ordered Si0.5Ge0.5 (P1), Ga_{Si} center (site 6 of 7), 1 out of 14 | DFT-LDA (remark: doubtful: it includes the strain energy of another functional's geometry) | substitution energy E_sub 0.26 eV
Pd6ZnBi (P4/mmm), Pb substituting for Bi, 1 in 4 | MACE-MPA-0 (machine-learned potential) | substitution energy E_sub 0.09 eV
MgCd3Hg2Te6 (P3m1), In substituting for Cd (site 1 of 3), 1 in 9 | PET-OMat-S (machine-learned potential) | substitution energy E_sub 0.41 eV
NbWS2Se2 (P3m1), As_{Se} center (site 3 of 4), 1 out of 16 | r2SCAN+rVV10 | substitution energy E_sub 1.70 eV
La2MoO6 (I41/acd), Se_{O} center (4-fold site), 1 out of 24 | DFT (r2SCAN) (remark: doubtful) | substitution energy E_sub 5.04 eV
ordered Hg0.25Zn0.75Se (P3m1), Ag_{Hg} center, 1 out of 4 | MACE-MPA-0 (machine-learned potential) | substitution energy E_sub 0.32 eV
Pb5Sn3S4Se4 (Pmm2), Ga_{Sn} center (site 3 of 3), 1 out of 6 | hybrid DFT (HSE06) (remark: doubtful: it includes the strain energy of another functional's geometry) | substitution energy E_sub 0.47 eV
cubic zinc dioxide, Ge_{Zn} center, 1 out of 8 | r2SCAN+rVV10 | substitution energy E_sub 2.44 eV
Bi8Se3 (C2/m), Te_{Se} center (6-fold site), 1 out of 9 | HSE06+D3(BJ) (remark: doubtful) | substitution energy E_sub 0.44 eV
TaSi4C5 (P3m1), Ga substituting for Ta, 1 in 4 | DFT (r2SCAN) | substitution energy E_sub -0.31 eV
Ca3MoO6 (R-3), vanadium dopant on a Mo site (site 2 of 2), 1 out of 4 | DFT (PBEsol) | substitution energy E_sub 1.63 eV
InGaS3 (P61), Pb_{In} center, 1 out of 6 | PBEsol+D3(BJ) (remark: doubtful: it includes the strain energy of another functional's geometry) | substitution energy E_sub 1.32 eV
LaCo5P3 (Cmcm), As_{P} center (6-fold site), 1 out of 12 | PET-OMAD-S (machine-learned potential) | substitution energy E_sub 0.94 eV
M'-type yttrium orthotantalate, Ca_{Y} center, 1 out of 4 | hybrid DFT (HSE06) (remark: doubtful: it includes the strain energy of another functional's geometry) | substitution energy E_sub 5.33 eV
Ga4NPAs2 (Amm2), Sb substituting for As, 1 in 8 | DFT (PBEsol) | substitution energy E_sub 0.93 eV
Zr5BN4 (I4/m), Ta substituting for Zr (next to 1 B and 5 N), 1 in 15 | optB88-vdW (remark: doubtful: it includes the strain energy of another functional's geometry) | substitution energy E_sub 1.36 eV
TiCoAl (I4mm), Zr_{Ti} center, 1 out of 9 | DFT-LDA (remark: doubtful: it includes the strain energy of another functional's geometry) | substitution energy E_sub 0.34 eV
Hf3Si2 (P4/mbm), Cd_{Hf} center (6-fold site), 1 out of 18 | optB88-vdW (remark: doubtful: it includes the strain energy of another functional's geometry) | substitution energy E_sub 2.79 eV
Ga4Al2PAs5 (R3), N_{P} center, 1 out of 4 | DFT (PBEsol) | substitution energy E_sub 1.02 eV
MgLa2SnO6 (R-3), Zr_{La} center, 1 out of 6 | DFT (PBEsol) | substitution energy E_sub 2.22 eV
Ge8SSe3Te4 (Pm), P_{Te} center (site 4 of 4), 1 out of 8 | OFR2 (remark: doubtful: it includes the strain energy of another functional's geometry) | substitution energy E_sub 0.57 eV
TaPd2 (Immm), W_{Pd} center, 1 out of 18 | OFR2 (remark: doubtful: it includes the strain energy of another functional's geometry) | substitution energy E_sub 2.25 eV
ilmenite-type calcium stannate, Re replacing Sn, sublattice concentration 1/8 | hybrid DFT (HSE06) (remark: doubtful: it includes the strain energy of another functional's geometry) | substitution energy E_sub 1.43 eV
η-carbide-type Ti4Cu2O, B_{O} center, 1 out of 4 | hybrid DFT (HSE06) | substitution energy E_sub 4.83 eV